Simulation summary

Compound; Space group; System; Theory; Remark; Result
MgO; -; interstitial Fe diffusion, path: the lowest for long-range travel, charge +2; r2SCAN; not checked against measurements; migration barrier 0.27 eV
HfB2; P6/mmm, no. 191; interstitial Ni diffusion; r2SCAN; not checked against measurements; "migration barrier (within the (001) plane) 1.95 eV; migration barrier (in all three dimensions) 2.38 eV; energy of the true interstitial above the lowest form, where it takes a host atom's site 1.84 eV; migration barrier as a true interstitial, never resting on a host atom's site 0.12 eV"
IrO2; P4_2/mnm, no. 136; interstitial Ta diffusion; r2SCAN; "not checked against measurements; a structure wasn't relaxed in its final electronic state"; "migration barrier (along [001]) 0.77 eV; migration barrier (in all three dimensions) 1.15 eV; solution energy at the highest saddle (against bulk Ta) 0.53 eV"
rutile SnO2; P42/mnm; Hf migration by the vacancy mechanism, path: the lowest for long-range travel along one line, on Sn's site, paired with a vacancy of Sn, charge -4; PBEsol; "depends on the cell's size; not checked against measurements"; "migration barrier 3.22 eV; migration volume (positive if pressure raises the barrier) 0.0 Å³; slope of the migration barrier with tensile biaxial strain in the (001) plane -30 meV/%; slope of the migration barrier with tensile strain under uniaxial stress along [100] (minimum over orientations) -84 meV/%; slope of the migration barrier with tensile strain under uniaxial stress along [100] (maximum over orientations) 72 meV/%"
cubic BAs; F-43m, no. 216; interstitial C diffusion, path: the lowest for long-range travel, charge -2; r2SCAN; "an unconfirmed saddle; not checked against measurements"; "migration barrier 1.47 eV; migration volume (positive if pressure raises the barrier) -0.2 Å³; slope of the migration barrier with tensile biaxial strain in the (001) plane (minimum over orientations) -56 meV/%; slope of the migration barrier with tensile biaxial strain in the (001) plane (maximum over orientations) 119 meV/%; slope of the migration barrier with tensile strain under uniaxial stress along [110] (minimum over orientations) -60 meV/%; slope of the migration barrier with tensile strain under uniaxial stress along [110] (maximum over orientations) 128 meV/%"
diffusion of the pair of substitutional Cu and a vacancy on Si sites along the (011) twin boundary in MnP-type NiSi; -; -; RPBE; "not checked against measurements; a path might leave an antisite behind"; "migration barrier (along [100]) 1.27 eV; migration barrier in the easiest direction minus the bulk's 0.23 eV; migration barrier in the easiest direction minus the bulk's, plus the segregation energy -0.06 eV"
NbSi2; P6_222, no. 180; interstitial Sb diffusion; RPBE on r2SCAN geometries; not checked against measurements; "migration barrier (along [001]) 2.27 eV; migration barrier (in all three dimensions) 2.66 eV; solution energy at the highest saddle (against bulk Sb) 6.75 eV"
Ti2AlC; P63/mmc; Ga migration by the vacancy mechanism, on Al's site, paired with a vacancy of Al; PBEsol on r2SCAN geometries; "not checked against measurements; activation energies built on it missed their lab check"; "migration barrier (within the (001) plane) 0.87 eV; top of the highest hop in which the guest moves (above the lowest guest-vacancy pair) 0.69 eV"